Calculations on H2 adsorbed on a full inhibitor layer of 3-hexyne (bound by hexyne + H* → C6H11*; 2.7 per nm²) on amorphous MoO3 with 4.1 OH per nm² (a model of molybdenum's native oxide) (1.46 nm² cell) with r2SCAN+rVV10 (remark: one patch of a glass that a learned potential made) yield a minimum H(molecule)–Mo(surface) distance of 3.19 Å and a Bader charge of the adsorbate of 0.00 e.
With r2SCAN+rVV10, we obtain for H2 adsorbed on methylated amorphous SiO2 (a model of SiOCH), with 2.8 Si-CH3 and 1.4 OH per nm², carrying the product of O-H* + MoCp2H2 → O-MoH2(C5H5)* + CpH (1.45 nm² cell) (remark: one patch of a glass that a learned potential made; the slab may have a lower form) a minimum H(molecule)–Mo(surface) distance of 1.94 Å, a largest relative increase in intramolecular H–H bond length on adsorption of 10 % and a Bader charge of the adsorbate of -0.07 e.
With r2SCAN+rVV10, we obtain for bis(ethylcyclopentadienyl)ruthenium adsorbed on a full inhibitor layer of (dimethylamino)trimethylsilane (bound by SiMe3(NMe2) → SiC3H9* + C2H6N*; 1.1 per nm²), less one molecule per cell, on Mo(110) + (2×1)-O(3-fold hollow) at θ = 1/2 (1.82 nm² surface unit cell) a minimum H(molecule)–Mo(surface) distance of 2.66 Å, a z-position of the precursor Ru relative to the top heavy atom of the undisturbed layer of 1.1 Å and a Bader charge of the adsorbate of 0.01 e.
Calculations on H2 adsorbed on β-Si3N4(0001) with 6.0 OH and 6.0 NH per nm², carrying the product of O-H* + Mo(MeCp)(CO)2(NO) → O-Mo(CO)2(NO)* + MeCpH (1.50 nm² surface unit cell) with r2SCAN+rVV10 (remark: the precursor's own reaction is doubtful; the slab has a lower form) yield a minimum H(molecule)–Mo(surface) distance of 2.03 Å, a largest relative increase in intramolecular H–H bond length on adsorption of 5 % and a Bader charge of the adsorbate of 0.00 e.